Q: What does PET-OMat-S+D3(BJ) (machine-learned potential) give for an ordered Sn₀.₅Ge₀.₅O₂(100) slab (Cmmm, No. 65) (6.5 Å film)?
A: The specific surface energy is 1.13 J/m^2.

Q: What does WC give for the (001) surface of CrSi (P213) (9.1 Å film) (remark: doubtful: it includes the strain energy of another functional's geometry)?
A: The specific surface energy is 2.60 J/m^2.

Q: What does MEAM (force field) give for a gamma-titanium aluminide(101) slab (P4/mmm, No. 123) (9.2 Å film)?
A: The specific surface energy is 1.47 J/m^2.

Task: estimate the PET-OMat-S (machine-learned potential) result for a MnP-type palladium monogermanide(001) slab (Pnma, No. 62) (9.3 Å film).
Answer: specific surface energy 0.99 J/m^2

Q: What does r2SCAN give for the (10-10) surface of CsCdBr3 (P63/mmc) (19.8 Å film)?
A: The specific surface energy is 0.10 J/m^2.

Task: estimate the LDA result for the (11-20) surface of delta-WN (P-6m2) (5.7 Å film).
Answer: specific surface energy 2.19 J/m^2

Q: What does PBEsol give for the (100) surface of VNbO4 (P-421m) (4.7 Å film)?
A: The specific surface energy is 1.10 J/m^2.

Task: estimate the r2SCAN result for the (110) surface of rock-salt KCl (Fm-3m) (8.8 Å film).
Answer: specific surface energy 0.30 J/m^2
In the lab, KCl (Fm-3m) shows a mean surface energy of 0.11 J/m² (298 K).

Task: estimate the r2SCAN result for a CdSiBi₂(110) slab (I4̄2d, No. 122) (6.9 Å film).
Answer: specific surface energy 0.37 J/m^2

Task: estimate the PBEsol result for an ordered PbS₀.₅Se₀.₅(112̄0) slab (R3̄m, No. 166) (6.4 Å film).
Answer: specific surface energy 0.61 J/m^2

Task: estimate the PET-OMat-S (machine-learned potential) result for a NbWMoSi₆(100) slab (Fmm2, No. 42) (6.8 Å film).
Answer: specific surface energy 1.96 J/m^2

Task: estimate the PET-MAD-S 1.6 (machine-learned potential) result for a Li₂RhPtGa₄(101̄0) slab (R3̄m, No. 166) (3.8 Å film).
Answer: specific surface energy 1.04 J/m^2